We ran DD-r2SCAN on a substitutional gold dopant next to a substitutional germanium dopant in diamond cubic silicon in Fd$\bar{3}$m (net spin 3 μB at charge 0 and 2 μB at charge -1, in a metastable form at charge -1) (remark: the spin is unsure; the pair isn't bound at some charges; such values missed their lab check) and found that its emission FWHM at 0 K for electron capture in charge state 0 is 0.10 eV and its FWHM at 0 K of the luminescence from hole capture by a centre of charge -1 is 0.11 eV.
When scandium replacing magnesium next to a vacant magnesium site in cubic magnesia in Fm$\bar{3}$m (charge 0, spin 1/2, about Cs symmetry, nucleus: O with 5 Mg at 2.00 to 2.06 Å, 3.06 Å from the atom with the most spin) is calculated with PBEsol on HSE06 geometries (remark: HSE06, which gave the structure, may spread the hole too far), the isotropic part of the ¹⁷O hyperfine tensor is -2.22 MHz, the anisotropic ¹⁷O hyperfine coupling constant b (A∥ = a + 2b) is -9.70 MHz, the eQV_zz/h at the ¹⁷O nucleus is 1.04 MHz and the local spin population from Voronoi analysis is 0.064 electrons.
We ran LAK on r2SCAN geometries on an O atom (bonded to 2 In and 2 Ga; 3.31 Å from the defect) at an O vacancy (charge 0; the missing O was bonded to 2 In and 1 Ga; nearest metals In at 1.6 Å, Ga at 1.8 Å, In at 2.7 Å, Ga at 3.0 Å and Ga at 3.3 Å) in amorphous indium-gallium oxide (1:2 In:Ga) (remark: such values missed their lab check; a learned potential made the glass) and found that its ¹⁷O quadrupolar coupling constant C_Q is 1.56 MHz.
When cleavage on the (111) plane of PbSe in Fm-3m (cut between atomic planes 1.78 Å apart, with Se outermost on one side and Pb on the other) is calculated with PBEsol on rescaled r2SCAN geometries (remark: not checked against measurements; may be of another magnetic state; may depend on the slab's thickness), the relaxed work of separation W$_{sep}$ in the 1×1 surface cell (both surfaces combined) is 1.841 J/m^2 and the unrelaxed cleavage energy (total for both faces) is 2.46 J/m^2.
We ran r2SCAN on Si substituting for Ru at the coincidence interface of RuAl(110) with O-terminated α-quartz SiO2(0001) (one solute atom per 1.26 nm², matched at 10:6 surface cells, rotated by 0°, SiO2 strained by 1.1% and -1%) (remark: not checked against measurements; an idealized interface, with no sites tried inside the SiO2; the partner has distorted; may not be fully relaxed; the host has moments that may be an artifact; the interface was relaxed in a higher electronic state; the conductor would break within itself first; the fracture surfaces are metastable; the bare oxygen-rich face may have a lower form) and found that its free-surface segregation energy (substitutional, bulk RuAl reference, solute on the RuAl fracture face, negative = binding) is -2.83 eV.
When gaseous GeHF2Cl (name: chlorodifluorogermane) is calculated with binary-encounter-Bethe (BEB) theory on G0W0 levels//ωB97X-D3(BJ) (remark: not checked against measurements), the electron-impact total ionization cross section (TICS) at 15 eV is 0.381 Å², the electron-impact total ionization cross section (TICS) at 20 eV is 2.00 Å², the electron-impact total ionization cross section (TICS) at 30 eV is 4.78 Å², the electron-impact total ionization cross section (TICS) at 50 eV is 7.39 Å², the electron-impact total ionization cross section (TICS) at 70 eV is 8.21 Å² and the electron-impact total ionization cross section (TICS) at 100 eV is 8.32 Å².
We ran rev-vdW-DF2 on Al(CH$_{3}$)$_{3}$* ⟶ Al(CH$_{3}$)$_{2}$* + CH$_{3}$* on Al/Ni-terminated NiAl(110) with a CH$_{2}$CHCH$_{2}$ areal density of 3.2 per nm² (0.94 nm² cell) (remark: this method missed its lab check on clean surfaces' barriers; the saddle has no imaginary mode on a rigid slab) and found that its activation energy of the reverse reaction from the separately adsorbed products is 0.53 eV.
When an extra Mg atom in amorphous Y2O3 (charge 0, mean over cells' lowest sites) is calculated with PBEsol on r2SCAN geometries (remark: not checked against measurements; a learned potential made the glass; charge or spin leaves the guest in some cells), the E$_{sol}$ (ref. bulk Mg) is 0.04 eV and the incorporation energy relative to an isolated Mg atom is -1.68 eV.
We ran TASK on an H interstitial near where Al$_{2}$O$_{3}$ meets the (0001) face of Al$_{0.25}$Ga$_{0.75}$N (4.6 Å into the amorphous Al2O3 from interface 2, the N face, (000-1), of Al0.25Ga0.75N against Al2O3, bonded to 1 O at charge +1, bonded to 1 Al at charge -1) (remark: one site in one model; shallow levels aren't counted; its depth differs with its charge) and found that its lowest-energy charge state with the Fermi level at the Al$_{0.25}$Ga$_{0.75}$N valence band edge is 1 e and its stable charge q at the Al$_{0.25}$Ga$_{0.75}$N conduction-band edge Fermi level position is -1 e.
When an ordered monolayer of the phosphonic acid C6H7O3P (R-PO(OH)2 → RPO3H* + ½ H2, R = phenyl) on bare Re(0001) substrate is calculated with BEEF-vdW on rev-vdW-DF2 geometries (remark: not checked against measurements; a small difference, which magnifies errors), the differential reaction energy per molecule from 3.81 to 4.36 molecules/nm² (negative = favorable) is -1.6 eV and the differential reaction energy per molecule from 4.36 to 5.08 molecules/nm² (negative = favorable) is -1.5 eV.
We ran RPBE on rescaled PBEsol geometries on the Co impurity on the (100) surface of cubic copper in Fm$\bar{3}$m (unreconstructed, with the step along [011], on the vicinal (9 -1 1) surface with terraces 11.4 Å wide, one Co per 7.6 Å of step, relative to Co in place of a top-layer Cu atom in the terrace's middle) (remark: not checked against measurements) and found that its site energy for substitution of a step-edge Cu atom is 0.10 eV, its site energy of the solute embedded in the lower terrace in place of a top-layer copper atom at the step foot is -0.09 eV and its site energy as a terrace adatom (extra Cu atom referenced to the bulk) is 0.92 eV.
We ran HSE06 on fluorine replacing oxygen in HZO in Pc (on the O site with 1 Hf + 2 Zr neighbours at a mean 2.11 Å, net spin 0 μB at charge +1 and 1 μB at charge 0, in a metastable form at charge +1) (remark: such values missed their lab check) and found that its lattice relaxation energy in charge state +1, starting from the relaxed structure of charge state 0 is 1.02 eV, its Huang-Rhys parameter for charge state +1, from the relaxed geometry of charge state 0 is 22, its effective harmonic phonon energy of the q = +1 potential energy curve in the +1/0 configuration coordinate diagram is 40 meV and its effective harmonic phonon energy of the q = 0 potential energy curve in the +1/0 configuration coordinate diagram is 36 meV.
When H bound to the Nb vacancy in tetragonal Nb$_{4}$N$_{3}$ in I4/mmm (the lowest of the inequivalent Nb sites, H next to 5 Nb, including the vacancy's formation, H taken from H2 gas, removed Nb referred to the pure element) is calculated with PBEsol on rescaled r2SCAN geometries (remark: not checked against measurements), the E$_{sol}$ (no ZPE) is 1.20 eV and the solution energy E$_{sol}$ with r²SCAN ZPE is 1.21 eV.
We ran r2SCAN on a Ga atom (bonded to 4 O at 1.82 to 1.89 Å) (the higher in coupling of 2 such) in amorphous gallium-zinc oxide (1:1 Ga:Zn) (defect-free, quenched sample 6) (remark: such values missed their lab check; a learned potential made the glass) and found that its ⁷¹Ga quadrupole coupling constant (C_Q) is 15.6 MHz and its asymmetry parameter η of the electric field gradient tensor is 0.25.
When oxygen interstitial near the heterointerface of an amorphous Al$_{2}$O$_{3}$ film on amorphous SiO$_{2}$ (5.5 Å into the amorphous Al2O3 from interface 2, bonded to 1 O at charge +2, bonded to 2 Al at charge -2, Fermi level at the VBM of amorphous Al2O3, against O2 molecules) is calculated with HISS (remark: one site in one model; the defect moves or rebonds away from this site; not converged with the cell's size; its depth differs with its charge; not checked against measurements), the ΔH$_{f}$ (q = -2) is 6.17 eV.
When BAs (F-43m) with S on 3.12% of the As sites (1.1×10²¹ cm⁻³) (periodic array of neutral dopants, at the undoped r2SCAN lattice, no spin-orbit coupling) is calculated with HSE06 on r2SCAN geometries (remark: not checked against measurements), the Fermi level position above the conduction band edge of the undoped host in the rigid-band approximation (RBA) at the same electron count is 0.307 eV and the density of states at E$_{F}$ with the host bands unperturbed and E$_{F}$ shifted to give the same electron concentration is 6.7e+21 per eV per cm³.
We ran HSE06 on B on Si's site next to Ge on Si's site in beta-Si3N4 in P63/m (charge 0, spin 1/2, about Cs symmetry, nucleus: N with 1 B at 1.69 Å, 1 Si at 1.81 Å and 1 Ge at 1.89 Å, with the most spin) and found that its principal component of A(¹⁴N) with the smallest absolute value is -4.01 MHz, its ¹⁴N principal hyperfine coupling constant (middle by magnitude) is -4.75 MHz, its largest-magnitude principal component of the nitrogen-14 hyperfine interaction is 107 MHz and its part of the ¹⁴N hyperfine constant a$_{iso}$ due to core-electron spin polarization is -37.7 MHz.
We ran RPBE//rev-vdW-DF2 on AlI$_{3}$ on Al-terminated Al$_{3}$Ti(110) with 15.0 F atoms per nm² preadsorbed (1.4 nm² cell) (remark: the same calculation in rev-vdW-DF2 missed its lab check on clean surfaces; the surface itself rearranges; it may split as it lands; an adsorbed state may be short-lived; the layer has a lower arrangement that the search missed; may include a further rebuilding of the surface; it binds differently on the clean surface) and found that its E$_{ads}$ − E$_{ads}$(clean surface), positive if weaker is 0.79 eV.
We ran r2SCAN+rVV10 on the band of the W-F stretch of F bonded to Mo and W (mixed with the antisymmetric Mo-F stretch of F bonded to Mo and W; 3 modes per cell) at the reacting site after the step MoF6 → MoF5* + F* on adsorbate-free W(110) (1.1 nm² cell) (remark: such values missed their lab check in r2SCAN+rVV10; the product may have lower forms) and found that its harmonic vibrational frequency (intensity-weighted average) is 342 cm-1.
We ran PBEsol with a finer k-mesh on r2SCAN+rVV10 geometries on a wurtzite Al$_{0.67}$Sc$_{0.33}$N(0001) film sandwiched between Ti-terminated TiN(111) electrodes under short-circuit conditions (8 cation planes thick, ordered alloy with zigzag chains of the rarer cation, rock-salt TiN strained to fit the film, abrupt single-domain model, polarized from bottom to top, with one added N atom in the layer of cation plane 7 from the bottom, one per 55 Å², neutral cell) (remark: not checked against measurements; the electrode is strained by up to 5.6%; the defect may be spread over several sites) and found that its uncorrected formation energy of the extra N referenced to N$_{2}$ at 0 K is 1.97 eV.
When the gas-phase dissociative ionization e⁻ + RhCp(CO)(thf) → RhCp(thf) + CO⁺ + 2 e⁻ (thf: tetrahydrofuran) is calculated with r2SCAN-D4//ωB97X-D3(BJ) (remark: not checked against measurements), the reaction threshold energy from thermochemistry at 0 K is 16.33 eV.
We ran binary-encounter-Bethe (BEB) theory on G0W0 levels//ωB97X-D3(BJ) on gaseous As(OMe)2 (name: dimethoxoarsenic) (remark: this method missed its lab check) and found that its peak electron-impact TICS is 13.4 Å².
When C$_{2}$H$_{6}$ on clean In$_{0.5}$Ga$_{0.5}$As(110) (coverage 0.69 per nm², intact) is calculated with r2SCAN+rVV10 (remark: this method missed its lab check; the alloy is an ordered stand-in), the E$_{ads}$ (negative for stable adsorption) is -0.30 eV.
We ran r2SCAN on r2SCAN+rVV10 geometries on a Br atom (in Br3Ti; bonded to Ti, and to Ni of the surface; one of 2 alike) of reacted TiBr4 (split into Br3Ti (on Ni and Si) and Br (on Si)) on bare Pnma-NiSi(010) (shortest cell edge along b) (coverage 0.89 per nm²) (remark: the thin slab distorts; the surface is metastable, as it has a lower form; other products may be lower) and found that its net Bader charge of the bromine atom in the ground state is -0.54 e, its Br Bader charge (core-hole state, incl. hole charge) is 0.00 e, its Bader electrons gained by the adsorbate upon core-hole creation (overestimates the charge transfer) is 0.67 and its full span of initial-state Br 3d5/2 XPS shifts within the set of like atoms (highest − lowest) is 0.27 eV.